DFT results

When the gas-phase reaction Mg(dmp)2 → Mg(dmp) + dmp (dmp: 3-dimethylaminopropyl) is calculated with ωB97M-V//PBE0-D3(BJ) (remark: not checked against measurements), the bond dissociation enthalpy, ΔH_298 is 334.3 kJ mol⁻¹, the ΔGr at 298 K and 1 bar is 268 kJ mol⁻¹, the ΔGr at 500 K and 1 bar is 221 kJ mol⁻¹ and the ΔGr at 700 K and 1 bar is 175 kJ mol⁻¹.
We ran CCSD(T)//PBE0-D3(BJ) on the gas-phase reaction Cr(CO)5(OH2) → Cr(CO)4(OH2) + CO (remark: a structure keeps a stray imaginary mode; the program warned about an electronic state) and found that its bond dissociation enthalpy, ΔH_298 is 131.5 kJ mol⁻¹.
When the gas-phase reaction TeMeCl → TeMe + Cl is calculated with ωB97M-V//PBE0-D3(BJ) (remark: spin-orbit coupling is treated only roughly), the bond dissociation enthalpy, ΔH_298 is 256.9 kJ mol⁻¹, the ΔGr at 298 K and 1 bar is 223 kJ mol⁻¹, the ΔGr at 500 K and 1 bar is 200 kJ mol⁻¹ and the ΔGr at 700 K and 1 bar is 176 kJ mol⁻¹.
We ran r2SCAN-D4//PBE0-D3(BJ) on the gas-phase reaction SiH3(StBu) → SiH3 + StBu (remark: not checked against measurements) and found that its bond dissociation enthalpy, ΔH_298 is 335.0 kJ mol⁻¹.
We ran PBE0-D3(BJ) on the gas-phase reaction YEtCl2 → YCl2 + Et (remark: not checked against measurements) and found that its bond dissociation enthalpy, ΔH_298 is 264.2 kJ mol⁻¹ and its entropy change of the reaction at 298 K and 1 bar is 170 J/(mol K).
We ran ωB97M(2)//PBE0-D3(BJ) on the gas-phase reaction Se(NEtMe)2 → Se(NEtMe) + NEtMe (remark: not checked against measurements) and found that its bond dissociation enthalpy, ΔH_298 is 184.5 kJ mol⁻¹.
We ran r2SCAN-D4//PBE0-D3(BJ) on the gas-phase reaction BCl(NMe2)2 → B(NMe2)2 + Cl (remark: not checked against measurements) and found that its bond dissociation enthalpy, ΔH_298 is 493.4 kJ mol⁻¹.
We ran CCSD(T)//PBE0-D3(BJ) on the gas-phase reaction Si(OMe)3(OiPr) → Si(OMe)3 + OiPr (remark: not checked against measurements) and found that its bond dissociation enthalpy, ΔH_298 is 535.1 kJ mol⁻¹.